Simulation summary

Q: What does DFT-r2SCAN give for monoclinic Cu2CdGeTe3Se [#8]?
A: The net magnetic moment μ is 0.0 Bohr magnetons per atom.

Q: What does DFT-HSE06 give for rhombohedral BiGeTe3 [#148]?
A: The computed smallest direct band-gap energy E_g,dir is 0.89 eV.

Q: What does r²SCAN+D4 give for tetragonal Bi2OSe2 [#129]?
A: The computed bandgap energy is 1.0 eV.

Q: What does DFT-r2SCAN give for monoclinic sodium trivanadate [#11]?
A: The formation enthalpy is -2.5 eV per atom.

Task: estimate the r²SCAN+U result for Al7W8ReO32 [P1].
Answer: K_0 241 GPa

Task: estimate the DFT-r2SCAN result for monoclinic ScHf5N4 [#12].
Answer: degree of elongation of the equilibrium particle shape 1.01, flatness of the Wulff construction 1.03, Wulff area fraction of the main facet family 59 %, Wulff-averaged surface energy 1.766 J/m^2, E_f of a 5 nm nanoparticle -1.369 eV per atom and particle sphericity from the Wulff construction 0.84

Task: estimate the DD-r²SCANH with spin-orbit coupling result for K2CeO3 [C2/m].
Answer: lowest direct band-to-band transition energy minus band gap in DD-r2SCANH 0.02 eV

Task: estimate the DFT-r2SCAN result for tetragonal HfFe4Ge2 [#136].
Answer: net magnetic moment μ 1.4 Bohr magnetons per atom

Q: What does DFT-r2SCAN give for rhombohedral Sc8Ti9TaB36(10-14) [#166]?
A: The specific surface energy is 3.5 J/m^2.

Task: estimate the r²SCAN+rVV10 result for Cu2HgSnS4 [I-42m].
Answer: net magnetic moment μ 0.0 Bohr magnetons per atom

Task: estimate the r²SCAN+U result for double perovskite Mn2CrSbO6.
Answer: degree of elongation of the equilibrium particle shape 1.073, Wulff-averaged surface energy 1.28 J/m^2 and E_f of a 5 nm nanoparticle -1.888 eV per atom

Q: What does r²SCAN+rVV10 give for monoclinic SrPt2As2 [#14]?
A: The net magnetic moment μ is 0.0 Bohr magnetons per atom.

Q: What does DFT-r2SCAN give for Pu2Sn [P63/mmc]?
A: The net magnetic moment μ is 4.0 Bohr magnetons per atom.

Task: estimate the DFT-r2SCAN result for α-strontium cyanamide.
Answer: K_0 57 GPa

Q: What does r²SCANh give for rhombohedral LuBi7Cd16Sb8O48 [#146]?
A: The net magnetic moment μ is 0.0 Bohr magnetons per atom.

Q: What does r²SCAN+rVV10 give for triclinic BGGSe [#1]?
A: The K_0 is 34 GPa.

Q: What does r²SCAN+U give for triclinic Li4FeW2SbO12 [#1]?
A: The formation enthalpy is -2.1 eV per atom.

Q: What does DFT-r2SCAN give for tetragonal SrCa2Ti2O7(100) [#139]?
A: The specific surface energy is 1.1 J/m^2.

Q: What does HSE06+D3 give for Ag2ZnSiTe4 [I-4]?
A: The cell volume per atom is 28 Å³ per atom.

Q: What does DFT-r2SCAN give for LiSr4B3N6 [Im-3m]?
A: The K_0 is 79 GPa.

Q: What does DFT-r2SCAN give for K2Al2Sb2O7 [P-3m1]?
A: The energy of the self-trapped electron level below the conduction band edge is 1.25 eV and the electron self-trapping energy is 0.28 eV.

Q: What does r²SCAN+U give for double perovskite bismuth nickel manganese oxide [#14]?
A: The cell volume per atom is 12 Å³ per atom.

Task: estimate the DFT-r2SCAN result for cubic Tl2Mn2O7 [#227].
Answer: formation enthalpy -1.5 eV per atom

Task: estimate the DFT-r2SCAN result for a dilute Ca solute in θ-TaN [P-6m2].
Answer: dissolution energy of calcium 1.29 eV, solution energy of Ca referenced to its chemical potential at saturation 3.31 eV and change in crystal volume on incorporating a single calcium impurity 4.1 Å^3